Calculations on C11b Cr₂Al (I4/mmm, tetragonal) with DFT-r2SCAN (remark: doubtful: the cells may be in different spin or electronic states, so their differences needn't come from the stated change) yield an aggregate Young's modulus Y (VRH) of 289.2 GPa.